Task: estimate the r²SCAN result for a Ga atom (bonded to 4 O; 3.77 Å from the defect) at interstitial H (charge -1; as H on metal; nearest metals In at 1.8 Å, Zn at 2.0 Å, In at 2.8 Å, Ga at 2.9 Å and Zn at 3.2 Å) in a-In–Ga–Zn–O with cation ratio In:Ga:Zn = 1:3:2 (remark: not checked against measurements; a learned potential made the glass; usually not the lowest form at this charge; without the cell's charged background, about 0.2 eV higher per unit of positive charge; with the core hole its sign may differ).
Answer: initial-state ΔBE(Ga 1s) vs. the Ga mean in the defect-free film 0.11 eV and initial-state chemical shift of the Ga 1s XPS binding energy from the same atom's defect-free value 0.01 eV

Q: What does PBEsol on HSE06 geometries give for interstitial Ti in β-Si3N4 in P63/m (charge +1, spin 3/2, about S6 symmetry, nucleus: N with 3 Si at 1.73 to 1.74 Å, 3.28 Å from the atom with the most spin, mean of 6 alike)?
A: The a_iso(¹⁴N) is 2.06 MHz, the ¹⁴N anisotropic hyperfine constant b (A∥ = a + 2b) is 0.32 MHz, the ¹⁴N nuclear quadrupole coupling constant is -2.14 MHz and the ∫(ρ↑ − ρ↓) dV over the atom's Voronoi cell is 0.030 electrons.

Q: What does HSE06 on r2SCAN+rVV10 geometries give for Al0.67Sc0.33N in the flat-layer P6_3/mmc-type hexagonal structure (planarity imposed), 16.7% of cation sites occupied by Ga (relaxed lattice parameters and positions (zero stress), one Al24Sc16Ga8N48 SQS, no configurational averaging) (remark: not checked against measurements)?
A: The energy difference from the wurtzite phase, E − E_wurtzite is 121.2 meV per formula unit.

Task: estimate the r2SCAN+rVV10 result for a Cr atom (in C5CrO5; bonded to 5 C, and to Si and Ni of the surface) of reacted Cr(CO)6 (split into C5CrO5 (on Ni and Si) and CO (on Ni)) on clean NiSi(010) (Pnma setting, b the shortest axis) (coverage 0.89 × 10¹⁴ cm⁻²) (remark: the thin slab distorts; the surface is metastable, as it has a lower form; other products may be lower).
Answer: shortest Cr-C bond distance 1.76 angstrom, distance from Cr to its farthest bonded C neighbor 2.04 angstrom, r(Cr_ads–Si_surf) 2.63 angstrom, r(Cr_ads–Ni_surf) 2.79 angstrom and Δz above the uppermost heavy atom of the adsorbate-free surface 2.2 angstrom

Q: What does LAK give for MAX-phase Ti2GaN (at the r2SCAN equilibrium geometry)?
A: The ρ₀λ product along a (constant mean free path approximation) is 15.0 ×10⁻¹⁶ Ω m², the resistivity–mean free path product for transport along c, constant-λ approximation is 14.0 ×10⁻¹⁶ Ω m² and the resistivity × mean free path (constant MFP, based on direction-averaged conductivity) is 14.6 ×10⁻¹⁶ Ω m².

Task: estimate the r2SCAN+rVV10//rev-vdW-DF2 result for solid Co(C8H8)(C5H5) (C8H8 has SMILES C1=CC=CC=CC=C1) (molecular crystal, sp. gr. P21/c, Z(primitive) = 4) (remark: the same calculation in rev-vdW-DF2 missed its lab check on differences between like compounds).
Answer: static-lattice sublimation energy 102.6 kJ mol⁻¹ and approximate solid-to-gas enthalpy change at 298 K (static energy change − 2RT) 97.6 kJ mol⁻¹

Task: estimate the r2SCAN + T-matrix and Boltzmann transport result for the point defect Au_i in germanium (Ge) (charge state +1, free-carrier scattering neglected, defect concentration 1 × 10²⁰ cm⁻³) (remark: this method missed its lab check on dopants that give free carriers; rough, as an atom is too loosely held to be harmonic).
Answer: avg. phonon-defect scattering rate (ΔIFC only, f = 0.5 THz) 0.054 ns⁻¹, avg. phonon-defect scattering rate (ΔIFC only, f = 1 THz) 1.1 ns⁻¹, avg. phonon-defect scattering rate (ΔIFC only, f = 1.5 THz) 21 ns⁻¹, avg. phonon-defect scattering rate (ΔIFC only, f = 2 THz) 88 ns⁻¹, avg. phonon-defect scattering rate (ΔIFC only, f = 3 THz) 87 ns⁻¹ and avg. phonon-defect scattering rate (ΔIFC only, f = 4 THz) 95 ns⁻¹

Task: estimate the DFT-LDA result for layered hexagonal AlN alloyed with Zn and W (6.25% and 2.08% of the cation sublattice, respectively), flat layers imposed (relaxed lattice parameters and positions (zero stress), one Al44Zn3WN48 SQS, no configurational averaging) (remark: not checked against measurements).
Answer: a-axis lattice parameter 3.285 angstrom and lattice parameter c 4.155 angstrom

Q: What does ωB97M-V/SMD//B3LYP-D4 give for the second transition state in the aqueous oxidation of the Si-Si bond of SiF-Si at a corner of a ten-atom cage cut from silicon and capped with H, as on a (111) face (a cluster model of silicon) by H2O2 (3 further explicit waters, etchant at 1 mol/L, multistep oxidation; at this point: Si-O forms, Si-Si breaks, O-O breaks and 2 H transfers)?
A: The Wiberg bond index of the Si–Si bond to the leaving group is 0.68, the intrinsic atomic orbital partial charge on the central silicon atom is 0.80 e and the intrinsic atomic orbital (IAO) charge of the departing silicon is 0.14 e.

Q: What does r2SCAN + SOC + Boltzmann transport with a constant mean free path give for YPdGa2 in Cmcm (r2SCAN structure, axes a < c < b) (remark: not checked against measurements)?
A: The transverse ordinary magnetoresistance Δρ/ρ_0 (three-axis mean, B × mean free path = 100 T·nm) is 1.3 %, the transverse ordinary magnetoresistance Δρ/ρ_0 (three-axis mean, B × mean free path = 1000 T·nm) is 31 %, the longitudinal orbital MR ratio [ρ(B) − ρ(0)]/ρ(0) at Bℓ = 100 T nm, three-axis mean is 0.27 % and the longitudinal orbital MR ratio [ρ(B) − ρ(0)]/ρ(0) at Bℓ = 1000 T nm, three-axis mean is 8.0 %.

Task: estimate the a collision-limit estimate on ωB97M-V//PBE0-D3(BJ) result for the gas-phase reaction [BiCl3]2 → 2 BiCl3 (remark: not checked against measurements).
Answer: upper-limit estimate of log10(k_∞ / s⁻¹) at T = 200 °C 12.3

Q: What does r2SCAN with semicore states give for a Ga atom (bonded to 5 O at 1.90 to 1.99 Å) in a-In–Ga–Zn–O with cation ratio In:Ga:Zn = 2:1:2 (defect-free quenched configuration #4) (remark: such values missed their lab check; a learned potential made the glass; the sign means little, as η is near 1)?
A: The ⁷¹Ga C_Q is 8.8 MHz.